A Ti atom (in C3H9O3Ti; bonded to 3 O, and to 2 O of the surface) of the adsorbed product of the step O-H* + Ti(OMe)4 → O-Ti(OMe)3* + MeOH on hydroxylated anatase TiO2(001), with 4.7 terminal OH per nm² (coverage 0.78 per nm²) was studied in PBEsol ΔSCF on r2SCAN+rVV10 geometries (remark: its lab check passed, but had no case like this; the real surface's full reconstruction is left out; its calibration, in a metal, may not carry over; the product may have lower forms; less sure for a transition metal in a compound), where its Ti 2p3/2 BE (vs. E_vac of the adsorbate-free surface, one-point calibration to experiment) equals 462.66 eV.